{"formula": "CsLi2CeCl6", "sg": "R-3", "xc": "r²SCAN+SOC", "net spin moment [μB per atom]": 0.10}
{"formula": "CoIrPt8", "sg": "P4/m", "xc": "rVV10", "net spin moment [μB per atom]": 0.39}
{"formula": "L12 Ni3Fe", "sg": "Pm-3m", "case": "+2.4% biaxial strain in the (001) plane", "experimental value": "unstrained Ni3Fe (Cu3Au type, Pm-3m): saturation moment per atom = 1.2 μB (ordered, approximate)", "xc": "DFT (LDA)", "net spin moment [μB per atom]": 1.16}
{"formula": "CeCo2P2", "sg": "I4/mmm", "xc": "optB86b-vdW", "net spin moment [μB per atom]": 0.23}
{"formula": "VTl2F4", "sg": "I4/mmm", "case": "+2.4% biaxial strain in the (001) plane, other dimensions held", "xc": "DFT (LDA)", "net spin moment [μB per atom]": 0.42}
{"formula": "La6IrO12", "sg": "R-3", "case": "+2.4% [0001] uniaxial strain", "xc": "LDA+SOC", "net spin moment [μB per atom]": 0.13}
{"formula": "Hf2Mn3Fe", "sg": "R-3m", "case": "+2% uniaxial strain along [0001], other dimensions held", "xc": "OFR2", "net spin moment [μB per atom]": 0.60}
{"formula": "CoSnCl2F4", "sg": "P-1", "xc": "HSEsol", "net spin moment [μB per atom]": 0.38}